* Ir2GaB (space group Amm2): r²SCAN calculated energy gap 0.0 eV
* Si: the Si(001) surface with 1 Al and 3 H added, structure 28f723: our DFT code (PBEsol) energy relative to the initial configuration -1.73 eV
* defect chalcopyrite zinc aluminum selenide: r²SCAN r2SCAN electronic dielectric constant 5.64
* anion-first CdS/Ga3InAs4 interface with Ga3InAs4 under +1% strain: VASP (LAK) (remark: positive if it keeps its carrier in the second material) VBM offset 1.00 eV, CB offset 0.140 eV
* pyrochlore cadmium pyroantimonate: r²SCAN magnetic moment 0.0 Bohr magnetons per atom
* indium-doped Si–5% Ge alloy grown at 700 °C with a dopant concentration of 10^16.1 cm⁻³: VASP (PBEsol) (remark: an upper limit) log10 of the number of compensating elementary charges per cm³ 12
* beta-moly disilicide, interstitial hydrogen (H_{i}): r²SCAN binding energy E_b of one inserted H atom -2.09 eV, volume change on inserting one H atom 3.9 Å3, change in total magnetic moment of the cell on adding one H atom 0.00 μB
* TlSr2TaO6 (space group R3): PBE V/N 15 A^3/atom
* Er2NiSb2 (space group P-4m2): r²SCAN (remark: 4f moments left out) magnetic moment 0.0 Bohr magnetons per atom
* NaAlGe3O8 (space group P1): r²SCAN V/N 10 A^3/atom
* caesium magnesium bromide (space group P6_3/mmc), selenium incorporated on the bromine sublattice (Se_{Br}): r2SCAN+rVV10, against HSE06's band edges position of the defect's donor level below E_CBM 4.46 eV, acceptor CTL w.r.t. VBM 2.23 eV, depth of the deepest CTL from the closest band edge 2.23 eV
* B-Ta2O5 (space group C2/c), (010) surface: r²SCAN γ_surf 1.2 J/m^2